Calculated properties

compound; space group; system; method; remark; result; experiment
2H-BaNiO3; P63/mmc; (10-10) surface, no spin; r²SCAN+U; -; IP 4.2 eV; -
hexagonal chromium disilicide; -; -; HSE; -; theoretical E_gap 1.4 eV; band gap 0.35 eV (C40 hexagonal, indirect)
Ta3Mo4; I4/mmm; -; r²SCAN; -; formation energy from the elements -0.2 eV atom⁻¹; -
NdGaSb₂; I-42d, No. 122; -; r²SCAN+rVV10; -; "shear modulus G 38 GPa; modulus of elasticity 96 GPa"; -
L21 Pd₂TiIn; -; -; r²SCAN+rVV10; -; theoretical E_gap 0.0 eV; -
Ti₂InN; P6₃/mmc, No. 194; dilute Zr impurity; r²SCAN; -; "E_sol(Zr) -0.62 eV; solution enthalpy ΔH_sol of Zr at the solid solubility limit 0.31 eV; Zr-induced volume change per dopant atom 6.5 Å^3"; -
thortveitite-type Ca2As2O7; C2/m; -; r²SCAN+U ΔSCF, scaled to measurement; in a strongly distorted host; predicted lowest Ce³⁺ 4f → 5d excitation energy 3.75 eV; -
DyHI₂; P6₃/mmc, No. 194; -; HSE; 4f levels left out; theoretical E_gap 3.6 eV; -
(100) zircon scandium orthovanadate surface; -; on: anion; r²SCAN+U; -; H adsorption energy at an anion site -0.09 eV; -
Cu2CdO4; I41/a; gap: HSE06, wavelength: 589, thickness: 500; r²SCAN with independent particles and HSE06's gap; -; "polarization anisotropy of the absorption onset 0.00 eV; optical absorption coefficient α at 589 nm 1.99 per μm; theoretical maximum solar cell efficiency for a film 500 nm thick 20.1 %; ion-clamped dielectric constant within the independent-particle approximation (IPA) 7.77"; -
In₄GeS₄; Pa-3, No. 205; Ge-site Ir (Ir_Ge); r²SCAN, against HSE06's band edges; -; "donor level below the CBM 0.92 eV; deepest defect level measured from the nearest band edge 0.92 eV"; -
Cu2HfSn; P63/mmc; (10-11) surface; r²SCAN; -; surface energy 1.5 J/m2; -